First-principles data

## Ca2MgZn4Al3 (space group P-4m2), neutral Ca antisite on the Al site (5-fold site), periodic cell with 30 atoms
rev-vdW-DF2 results
density of states within about 0.4 eV of the Fermi energy: 0.445 states/eV per atom

## Zr2PdAu3 (space group P4mm), neutral Zr antisite on the Au site (next to 5 Au and 5 Zr), periodic cell with 24 atoms
DFT-PBEsol results
density of states within about 0.4 eV of the Fermi energy: 0.663 states/eV per atom

## Sc3Cu4Sn2 (space group P31m)
N12 results
density of states within about 0.4 eV of the Fermi energy: 0.611 states/eV per atom

## Hf3NbAl8 (space group Cm)
r²SCAN+SOC results
density of states within about 0.4 eV of the Fermi energy: 0.386 states/eV per atom

## SrPdPO5 (space group C2/c), Ir dopant on a Pd site, 1 out of 4
vdW-DF-C09 results
remark: doubtful: a missing or small moment may come from starting with too little spin, or none
density of states within about 0.4 eV of the Fermi energy: 0.158 states/eV per atom
total magnetic moment per cell: 0.001 Bohr magnetons
largest atomic spin magnetic moment: 0.001 Bohr magnetons

## PdPtNi2Ge2 (space group P4mm), Ga substituting for Ge (next to 4 Ni, 1 Pd and 4 Pt), 1 in 8
DFT-r2SCAN results
density of states within about 0.4 eV of the Fermi energy: 0.209 states/eV per atom

## Si6CGe5 (space group Pm), As dopant on a Ge site (site 2 of 5), 1 out of 20
DFT-HSE06 results
density of states within about 0.4 eV of the Fermi energy: 0.067 states/eV per atom

## Ti4CuBi2 (space group C2/c), neutral Bi vacancy defect, periodic cell with 28 atoms
DFT-r2SCAN results
density of states within about 0.4 eV of the Fermi energy: 1.252 states/eV per atom

## Ca2Co4Ge3P (space group P4mm)
r²SCAN+rVV10 results
density of states within about 0.4 eV of the Fermi energy: 0.487 states/eV per atom
spin polarization near the Fermi level: 13.71 %
largest atomic spin magnetic moment: 0.543 Bohr magnetons

## La2IrGe3 (space group Fmmm), Mn substituting for Ir, 1 in 4
DFT-r2SCAN results
density of states within about 0.4 eV of the Fermi energy: 0.460 states/eV per atom
spin polarization near the Fermi level: -11.87 %
total magnetic moment per cell: 2.862 Bohr magnetons
largest atomic spin magnetic moment: 3.615 Bohr magnetons

## FePt2Ni (space group P4/mmm)
DFT-r2SCAN results
density of states within about 0.4 eV of the Fermi energy: 0.638 states/eV per atom
spin polarization near the Fermi level: -57.32 %
largest atomic spin magnetic moment: 3.498 Bohr magnetons

## Mg4Pd2Sn5 (space group P2/m), Ga dopant on a Sn site (site 2 of 3), 1 out of 15
SCAN+rVV10 results
density of states within about 0.4 eV of the Fermi energy: 0.354 states/eV per atom

## Ba4Mg3Cd (space group Im-3m)
DFT-HSE06 results
density of states within about 0.4 eV of the Fermi energy: 0.833 states/eV per atom
modulus of rigidity (Hill average): 12.83 GPa
Young's modulus (Voigt–Reuss–Hill average): 30.48 GPa
highest zone-center phonon frequency of the computed cell: 151.2 cm^-1
ΔE_mix vs. Pmma BaMg and Pmma BaCd: 4.029 meV atom⁻¹
νH: 0.188

## ZrMoN2 (space group R-3), neutral Mo vacancy (site 1 of 2), 48-atom cell
DFT-HSE06 results
density of states within about 0.4 eV of the Fermi energy: 0.233 states/eV per atom

## Sn3Te4 (space group R-3m)
DFT (LDA) results
density of states within about 0.4 eV of the Fermi energy: 0.503 states/eV per atom

## Zr3Ta4C7 (space group P1), neutral C self-interstitial, periodic cell with 42 atoms
DFT-HSE06 results
density of states within about 0.4 eV of the Fermi energy: 0.229 states/eV per atom